First-principles data

1,3-dimethylimidazol-2-ylidene adsorbed on amorphous Si2N2O with 1.7 NH2, 3.4 OH and 3.4 NH per nm², non-dissociative adsorption, θ = 0.85 nm⁻² by r2SCAN+rVV10 (remark: not checked against measurements; one small patch, and a learned potential made the glass; the surface is metastable, as it has a lower form) => adsorption energy (negative if bound) -1.08 eV
borophosphosilicate glass with three B and two P to 14 Si (modelled as Si28B6P4O75), reaction P=O + HF → P(F)-OH of one molecule with one P=O bond, lowest found in a search over such bonds by r2SCAN+rVV10 (remark: barely checked against measurements; the glass is a bond-switching model; probably about 0.2 eV too low, to judge by coupled cluster on molecules) => transition-state energy (relative to the free gas and the empty glass) -0.03 eV
diamond cubic Si [Fd-3m], interstitial Pt, charge +1, spin 1/2, about C2h symmetry, nucleus: Si with 4 Si at 2.32 to 2.36 Å, 2.32 Å from the atom with the most spin, mean of 2 alike by DD-PBE0 on HSE06 geometries (remark: probably depends on the cell's size; the isotropic part lacks core polarization) => isotropic ²⁹Si hyperfine coupling a 3.38 MHz, axial ²⁹Si hyperfine coupling b (A∥ = a + 2b) -0.79 MHz
In-Ga-Zn oxide (amorphous, 1:4:1 metal atomic ratio), O atom (bonded to 1 In and 2 Ga; 2.65 Å from the defect) at an O vacancy holding two H (charge +2; as one H on metal and a hydroxyl; the missing O was bonded to 3 Ga; nearest metals Ga at 1.8 Å, Ga at 2.4 Å, Ga at 2.8 Å, Ga at 2.9 Å and Ga at 3.1 Å) by HSE06 on r2SCAN geometries (remark: such values missed their lab check; a learned potential made the glass) => quadrupole coupling C_Q of ¹⁷O 5.55 MHz
aqueous cleavage of the Si-O bond of SiF2-O in the ring SiF2O(SiH2O)2 (a cluster model of strained SiO2) by HF with H3O⁺, 3 additional explicit water molecules, 1 M preassociated etchant, associative pathway by ωB97M-V/SMD//B3LYP-D4 (remark: this method missed its lab check) => Gibbs energy of the reactant complex relative to the separated reactants (25 °C) 24.0 kJ/mol, Gibbs energy of the first transition state relative to the separated reactants (Si-F forms and H transfer, 25 °C) 58.4 kJ/mol, Gibbs energy of the first intermediate relative to the separated reactants (adduct, 25 °C) 49.0 kJ/mol, Gibbs energy of the second intermediate relative to the separated reactants (adduct, 25 °C) 33.5 kJ/mol, Gibbs energy of the product complex relative to the separated reactants (25 °C) 11.1 kJ/mol
beta-Si3N4 [P63/m], interstitial Li, charge +1 by HSE06 hybrid DFT (remark: rough, as an atom is too loosely held to be harmonic) => stretching force constant between Li and N (the 6 nearest N) -0.9 eV/Å²
Ag_Ta in a-Cu₅₀Ta₅₀, averaged over sites by PBEsol on r2SCAN geometries (remark: not checked against measurements; a learned potential made the glass; only 2 sites gave a value) => substitution energy (against bulk Ag and bulk Ta) 0.83 eV
gaseous Ga2(C4H7O3)2(Me)4 in the saturated vapor over solid Ga2(C4H7O3)2(Me)4 (C4H7O3 has SMILES COC(=O)C(C)[O-]), crystal of discrete molecules packed in P21/c, 2 f.u. in the primitive cell by rev-vdW-DF2 (remark: this method missed its lab check on differences between like compounds; melting and decomposition are ignored; this method overstates metal-organics' vapor pressures, on average over tenfold; this functional's sublimation energies depend on the pseudopotentials) => mole fraction (at the temperature where the vapor pressure is 1 Torr) 0.75